crystal  system  method  remark  IAO-derived net atomic charge q(Si) in the ground state [e]
SiO2 on Si(110)  Si atom (bonded to 3 O at 1.61 to 1.64 Å and 1 Si at 2.43 Å; 1.3 Å from the defect's centre; 0.6 Å into the amorphous SiO2 from the interface) at an O vacancy (charge 0; 0.2 Å into the amorphous SiO2 from the interface) in a stack  DFT-HSE06  one small model of the interface  1.47
model 3 of the polar SiO2/4H-SiC interfaces  Si atom (bonded to 3 O at 1.67 to 1.78 Å and 2 C at 1.95 to 2.09 Å; bonded to the added C; 1.2 Å into the amorphous SiO2 from the interface at the C face (000-1) of 4H-SiC) at interstitial C (charge -1; spin moment 1 μB; 0.4 Å into the amorphous SiO2 from the interface at the C face (000-1) of 4H-SiC) in a stack  DFT-HSE06  one small model of the interface; a lower structure may be missing  1.47
SiO2 on Si0.75Ge0.25(001) strained to Si  Si atom (bonded to 2 Si at 2.35 to 2.36 Å and 1 Ge at 2.37 Å; 2.3 Å from the defect's centre; 3.4 Å into the Si0.75Ge0.25 from the interface) at a Si vacancy (charge -1; spin moment 1 μB; 4.8 Å into the Si0.75Ge0.25 from the interface) in a stack  DFT-HSE06  one small model of the interface; the alloy is an ordered stand-in  -0.07